{"compound": "CoCl2(10-14) with one added CoCl2 unit", "system": "reaction Co* + 2 Cl* + 2 H2(g) → CoH2(g) + 2 HCl(g) at the added Co atom (originally bonded to 4 Cl), 1.49 nm² cell", "method": "HSE06-D3(BJ)//r²SCAN+rVV10", "remark": "r2SCAN+rVV10 missed its lab check on which materials etch", "overall reaction energy per removed atom [eV]": 4.57}